Calculated properties

PET-MAD-S 1.6 (machine-learned potential) gives AgTlSe2 [R-3m] (-1.2% biaxial strain in the (11-20) plane) a lowest optical phonon at the zone centre (negative if imaginary) of 50.01 cm⁻¹.

PBEsol predicts that trigonal Pd-Au-Sn compound Pd$_2$AuSn$_2$ [P$\bar{3}$m1] has a lowest optical phonon at the zone centre (negative if imaginary) of 69.12 cm⁻¹.

r²SCAN predicts that RhGeO4 [Cmmm] (-1% uniaxial strain along [010]) has a lowest optical phonon at the zone centre (negative if imaginary) of 130.4 cm⁻¹.

PET-OMat-S (machine-learned potential) gives trigonal KPbIrH$_6$ (potassium lead iridium hydride) [P3m1] (remark: doubtful: it relaxed to a cell whose proportions differ from the given one's by over 8%) a lowest optical phonon at the zone centre (negative if imaginary) of 75.15 cm⁻¹.

HSE06+D3(BJ) gives monoclinic SnHf$_2$S$_4$Se$_2$ [Cm] a lowest optical phonon at the zone centre (negative if imaginary) of 50.97 cm⁻¹.

PET-OMat-S (machine-learned potential) predicts that trigonal Mg$_2$HgZn$_3$Te$_6$ (magnesium mercury zinc telluride) [P3m1] has a lowest optical phonon at the zone centre (negative if imaginary) of 19.36 cm⁻¹, a mean lattice thermal conductivity at 300 K of 2.279 W/(m K), a lattice thermal conductivity across the c axis at 300 K of 2.684 W/(m K), a lattice thermal conductivity along the c axis at 300 K of 1.467 W/(m K) and a mean lattice thermal conductivity at 300 K with a single isotope of each element of 2.327 W/(m K).

optB88-vdW predicts that Pb4HgSe3Te2 [R3m] has a lowest optical phonon at the zone centre (negative if imaginary) of 14.38 cm⁻¹.

HSE06 predicts that TaRhCo [P63/mmc] (+3% biaxial strain in the (0001) plane) has a lowest optical phonon at the zone centre (negative if imaginary) of 73.44 cm⁻¹.

PBEsol predicts that tetragonal Ba-Mg-In compound BaMgIn$_3$ [I$\bar{4}$m2] (-0.5% biaxial strain in the (001) plane) has a lowest optical phonon at the zone centre (negative if imaginary) of 48.30 cm⁻¹.

SevenNet-l3i5 (machine-learned potential) predicts that monoclinic ordered In$_{0.5}$Ga$_{0.5}$Sb$_{0.5}$As$_{0.5}$ [Pm] has a lowest optical phonon at the zone centre (negative if imaginary) of 39.06 cm⁻¹.

N12 gives Mg2Si [Fm-3m] (-1% biaxial strain in the (111) plane) a lowest optical phonon at the zone centre (negative if imaginary) of 281.2 cm⁻¹.

MACE-MPA-0+D3(BJ) (machine-learned potential) predicts that orthorhombic InGa$_3$AsBi$_3$ [Amm2] has a lowest optical phonon at the zone centre (negative if imaginary) of 32.45 cm⁻¹.

PBEsol predicts that LiNbO3-type zinc metastannate [R3c] has a lowest optical phonon at the zone centre (negative if imaginary) of 108.8 cm⁻¹, a mean lattice thermal conductivity at 300 K of 7.483 W/(m K), a lattice thermal conductivity across the c axis at 300 K of 7.226 W/(m K), a lattice thermal conductivity along the c axis at 300 K of 7.997 W/(m K) and a mean lattice thermal conductivity at 300 K with a single isotope of each element of 7.569 W/(m K).

PBEsol predicts that monoclinic ordered Sn$_{0.25}$Si$_{0.75}$ [Cm] (on the lattice of GeSi3) has a lowest optical phonon at the zone centre (negative if imaginary) of 28.97 cm⁻¹.

PBEsol gives YSc2In2N5 [I4/mmm] a lowest optical phonon at the zone centre (negative if imaginary) of 91.58 cm⁻¹.

PBEsol gives orthorhombic Y-Ir-Li compound Y$_2$Ir$_2$Li [Immm] a lowest optical phonon at the zone centre (negative if imaginary) of 82.16 cm⁻¹, an electron-phonon coupling constant λ of 0.238 and an electrons' mean free path at 300 K of 11.29 nm.

PET-MAD-S 1.6 (machine-learned potential) gives rhombohedral AlB$_3$As$_4$ [R3m] (at 10 GPa) a lowest optical phonon at the zone centre (negative if imaginary) of 66.11 cm⁻¹.

PET-OMAD-S (machine-learned potential) predicts that rhombohedral Ga$_2$In$_5$P$_3$As$_4$ [R3m] has a lowest optical phonon at the zone centre (negative if imaginary) of 26.45 cm⁻¹.

r2SCAN+D3(BJ)-ATM gives rhombohedral KN$_3$ (potassium azide) [R$\bar{3}$m] (+6.75% shear strain between [1-100] and [11-20]) a lowest optical phonon at the zone centre (negative if imaginary) of 123.2 cm⁻¹, a mean electronic relative permittivity of 2.167 and a long-wavelength refractive index (mean over directions) of 1.472. When unstrained KN3 (I4/mcm) is measured, the electronic permittivity is 2.3.

PBEsol gives V$_2$Ta Laves phase [Fd$\bar{3}$m] (+1.6% biaxial strain in the (111) plane) a lowest optical phonon at the zone centre (negative if imaginary) of 152.2 cm⁻¹.

PBEsol predicts that hexagonal Ca-Au-Al compound CaAu$_2$Al [P6$_3$/mmc] has a lowest optical phonon at the zone centre (negative if imaginary) of 53.15 cm⁻¹, a resistivity from phonons at 300 K (in the basal plane) of 10.39 μΩ cm, a resistivity from phonons at 300 K (along c) of 35.19 μΩ cm, an electron-phonon coupling constant λ of 0.353 and an electrons' mean free path at 300 K of 10.79 nm.

PET-OMat-S (machine-learned potential) gives CuMgBi [C2/m] a lowest optical phonon at the zone centre (negative if imaginary) of 39.55 cm⁻¹.

r²SCAN predicts that rhombohedral B$_4$AsSb$_3$ [R3m] has a lowest optical phonon at the zone centre (negative if imaginary) of 79.15 cm⁻¹.

PBEsol predicts that ScInS2 [R-3m] has a lowest optical phonon at the zone centre (negative if imaginary) of 52.08 cm⁻¹.